Calculated properties

formula & symmetry & case & theory & calculated E_g [eV] & experiment \\
\hline
Ba2Au2Sn & Immm & (100) surface, 7.1 Å film & HSE06 & 0.00 & - \\
AgAl3 & Pmmn & - & r2SCAN+rVV10 & 0.00 & - \\
Y3IrCu2Al3 & P-62m & - & r²SCAN & 0.00 & - \\
Pb4SnTe5 & Immm & (100) surface, thickness t = 9.1 Å & LDA & 0.80 & Pb0.8Sn0.2Te (alloy, Fm-3m): band gap 0.21 eV (300 K, p-type, electrolyte contact, near-surface region, capacitance-voltage extrapolation) \\